When GeTe2 (phase not stated) is measured, the optical gap is 0.81 eV (film, annealed at 160 °C, partly crystallised, Tauc plot). With HSE12, we obtain for the (110) surface of GeTe2 (I-42d) (6.2 Å film) a theoretical electronic band gap of 0.00 eV.